Calculated properties

With optB88-vdW//rev-vdW-DF2, we obtain for the elementary step Si₂Cl₆* → 2 SiCl₃* on a tetragonal MoSi₂(112) slab with Si termination and 4.8 I/nm² preadsorbed (cell cross-section 1.24 nm^2) (remark: the same calculation in rev-vdW-DF2 missed its lab check on clean surfaces' barriers; the barrier may be too high, as the path starts above the reactants' lowest state; the surface itself rearranges; the layer rearranges into a higher form than its reference, and a lower one may exist) an activation barrier relative to the adsorbed reactant of 2.75 eV and an apparent activation barrier, referenced to the gas-phase reactant of 2.20 eV.
Calculations on the dissociation of adsorbed NH₃ into NH₂* and H* on Ru(10-15) bearing 1.2 2,3-dimethyl-1,3-butadiene per nm² (1.69 nm² cell, dmbd: 2,3-dimethylbutadiene) with RPBE//rev-vdW-DF2 yield an activation barrier relative to the adsorbed reactant of 0.85 eV and a reverse E_a relative to isolated adsorbed products of 1.51 eV.
Calculations on the reaction Ni(Me-amd)* → Ni(CH3NC(CH3)NCH2)* + H* on Al-terminated Ni2Al3(10-11) (Me-amd: N,N'-dimethylacetamidinate) with rev-vdW-DF2 (remark: this method missed its lab check; the barrier may be too low, as DFT didn't follow the whole path) yield an activation barrier relative to the adsorbed reactant of 0.66 eV.
With r²SCAN+rVV10//rev-vdW-DF2, we obtain for the elementary step AlClI* → AlCl* + I* on the Al/Cu-terminated η2-CuAl(001) surface, with cell axes ordered b < c < a (remark: the same calculation in rev-vdW-DF2 missed its lab check) an activation barrier relative to the adsorbed reactant of 0.42 eV.
Calculations on the reaction Al(N(CH3)2)3* → Al(N(CH3)2)2* + N(CH3)2* on Al-terminated θ-CuAl2(001) precovered with 3.3 (Cp) per nm² (1.83 nm² cell) with r²SCAN+rVV10//rev-vdW-DF2 (remark: the same calculation in rev-vdW-DF2 missed its lab check on clean surfaces' barriers; the surface itself rearranges; the layer rearranges into a higher form than its reference, and a lower one may exist; the search may have missed a lower arrangement of the layer) yield an activation barrier relative to the adsorbed reactant of 1.88 eV and an apparent activation barrier, referenced to the gas-phase reactant of 0.90 eV.
Calculations on the reaction Al(C2H5)2(EtCp)* → Al(C2H5)(EtCp)* + C2H5* on Al-terminated NiAl(100) with RPBE//rev-vdW-DF2 (remark: an adsorbate's ring lies on the surface, and has nearly left its metal) yield an activation barrier relative to the adsorbed reactant of 0.61 eV.
Calculations on the bond-breaking step MoO₂I₂* → MoO₂I* + I* on iodine-precovered molybdenum (321), 5.4 I nm⁻² (cell cross-section 1.11 nm^2) with r²SCAN+rVV10//rev-vdW-DF2 (remark: the same calculation in rev-vdW-DF2 missed its lab check on clean surfaces' barriers; the layer rearranges into a higher form than its reference, and a lower one may exist; the saddle has no imaginary mode on a rigid slab) yield an activation barrier relative to the adsorbed reactant of 1.56 eV.
With RPBE//rev-vdW-DF2, we obtain for the reaction SiClI2* → SiClI* + I* on Si-terminated HfSi(210) (axes b < c < a) an activation barrier relative to the adsorbed reactant of 0.06 eV.
Calculations on Rh(CH₂CHCH₂)(CO)₂* dissociation into Rh(CO)₂* and CH₂CHCH₂* on Rh(100) with r²SCAN+rVV10//rev-vdW-DF2 (remark: the same calculation in rev-vdW-DF2 missed its lab check; it probably has a faster way to split) yield an activation barrier relative to the adsorbed reactant of 0.31 eV and an apparent activation barrier, referenced to the gas-phase reactant of -4.05 eV.
Calculations on the reaction Ir(hfac)(CO)2* → Ir(CO)2* + hfac* on Ir(211) precovered with 7.7 O per nm² (1.82 nm² cell, hfac: hexafluoroacetylacetonate) with RPBE//rev-vdW-DF2 (remark: the reactant is unbound in this method, so this means little) yield an activation barrier relative to the adsorbed reactant of 1.16 eV.
With RPBE//rev-vdW-DF2, we obtain for the reaction Ti(CH3)Cl3* → TiCl3* + CH3* on Si-terminated C54-TiSi2(111) precovered with 3.7 N(CH3)2 per nm² (1.36 nm² cell) (remark: the barrier may be far too high, as the path may not begin at the reactant's lowest pose) an activation barrier relative to the adsorbed reactant of 1.03 eV.
With r²SCAN+rVV10//rev-vdW-DF2, we obtain for the reaction Zr(CH3)2Cp2* → Zr(CH2)(CH3)Cp2* + H* on Al-terminated D023-ZrAl3(110) (remark: the same calculation in rev-vdW-DF2 missed its lab check; the barrier may be too low, as DFT didn't follow the whole path) an activation barrier relative to the adsorbed reactant of 1.06 eV and an apparent activation barrier, referenced to the gas-phase reactant of 0.20 eV.
Calculations on CH₃N(CH₃)NH(a) → CH₃N(CH₂)NH(a) + H(a) on the Pt(111) facet with optB88-vdW//rev-vdW-DF2 (remark: the same calculation in rev-vdW-DF2 missed its lab check; the barrier may be too low, as DFT didn't follow the whole path) yield an activation barrier relative to the adsorbed reactant of 0.89 eV.
With r²SCAN+rVV10//rev-vdW-DF2, we obtain for the reaction CoCp(CO)2* → Co(cyclo[CCHCHCHCH])(CO)2* + H* on Si-terminated CoSi2(111) precovered with 2.7 N(CH3)2 per nm² (cell cross-section 1.49 nm^2) (remark: the same calculation in rev-vdW-DF2 missed its lab check on clean surfaces' barriers) an activation barrier relative to the adsorbed reactant of 1.24 eV, an apparent activation barrier, referenced to the gas-phase reactant of -0.22 eV and a transition-state energy relative to that on the clean surface, both referenced to the gas phase of 0.76 eV.
With r²SCAN+rVV10//rev-vdW-DF2, we obtain for the reaction CH2N* → CH2* + N* on Al/Ru-terminated RuAl(110) (remark: the same calculation in rev-vdW-DF2 missed its lab check; the slab's lower magnetic state isn't used) an activation barrier relative to the adsorbed reactant of 1.66 eV.
Calculations on the reaction cyclo[C(CH₂CH₃)(SiI₃)CHCHCHCH]* → cyclo[C(CH₂CH₃)(SiI₂)CHCHCHCH]* + I* on Ni/Si-terminated NiSi(010) (axes b < a < c) with r²SCAN+rVV10//rev-vdW-DF2 (remark: the same calculation in rev-vdW-DF2 missed its lab check; the surface itself rearranges; further bonds break past the saddle) yield an activation barrier relative to the adsorbed reactant of 0.73 eV and an apparent activation barrier, referenced to the gas-phase reactant of -1.80 eV.
Calculations on the reaction NiCp(NO)* → Ni(NO)* + (Cp)* on Ni-terminated δ-Ni2Si(100) (axes b < a < c) precovered with 2.9 N(CH3)2 per nm² (cell cross-section 1.05 nm^2) with r²SCAN+rVV10//rev-vdW-DF2 (remark: the same calculation in rev-vdW-DF2 missed its lab check on clean surfaces' barriers; the layer rearranges into a higher form than its reference, and a lower one may exist; an adsorbate's ring lies on the surface, and has nearly left its metal; the barrier may be too high, as the path starts above the reactants' lowest state; a lower path, on which other bonds change too, may exist) yield an activation barrier relative to the adsorbed reactant of 1.39 eV.